Computed values

Si(100)-(2×1):H with one H bonded to each Si of every dimer, band of the Si-H stretch of SiH bonded to three Si (one mode per cell) at the reacting site before the step Si-H* + SiPh(OMe)3 → Si-SiPh(OMe)2* + MeOH, lateral cell size 1.2 nm²
functional: r²SCAN+rVV10
ν̃_harm: 2156 1/cm
anharmonic wavenumber estimated from a Morse potential: 2075 1/cm
harmonic vibrational frequency upon H-to-D isotopic substitution: 1551 1/cm

clean W(110), band of the scissor of CH2 bonded to C and Ru (mixed with the C-C stretch of CH2 bonded to C and Ru; 2 modes per cell) at the reacting site after the step Ru(dmbd)(CO)3 → Ru(dmbd)(CO)2* + CO* (dmbd = 2,3-dimethylbutadiene), lateral cell size 1.1 nm²
functional: r²SCAN+rVV10
remark: such values missed their lab check in r2SCAN+rVV10; the product may have lower forms
lowest harmonic frequency in the band: 1503 1/cm
maximum harmonic wavenumber among the band's modes: 1509 1/cm